DFT results

Calculations on Au2As (Fm-3m) with GGA-PBEsol yield an atomic volume of 20 Å^3/atom.
Calculations on Ta2O3 (tantalum oxide) (No. 15) with GGA-PBEsol yield an avg. NN distance at the Ta site (6 neighbors) of 2.140 Å.
With GGA-PBEsol, we obtain for MgCuTe2 (magnesium copper telluride) (No. 38) a bulk modulus of 40 GPa.
With PBEsol+U, we obtain for Al1 P1 S1 Zn1 (No. 160) a directionally averaged hole effective mass (harmonic mean) of 0.367 m0.